According to PBE, AlGaN2 (P3m1) (+2% equibiaxial strain in (0001)) has a static dielectric constant of 10.3.

At the PBE level, CsCl-type RbCl shows a static dielectric constant of 9.2. In experiments on RbCl (Fm-3m), the static permittivity is 5 (at 2 MHz).

At the PBEsol level, Zn3MgO4 (Pmm2) ((001) in-plane biaxial strain of -3%, no out-of-plane cell relaxation) (remark: doubtful) shows a static dielectric constant of 7.8.

According to PBEsol, OsCa2H6 (Fm-3m) has a static dielectric constant of 11.2.

At the PBE level, cubic perovskite SrCsF3 (constrained to the CsHgF3 lattice) shows a static dielectric constant of 21.0.

At the RPBE level, C3Si (P-4m2) shows a static dielectric constant of 8.8.

At the PBE+D3(BJ) level, WAu2S4 (P-42m) (remark: doubtful) shows a static dielectric constant of 7.7.

According to r²SCAN, AlGa4N5 (I-4m2) has a static dielectric constant of 9.5.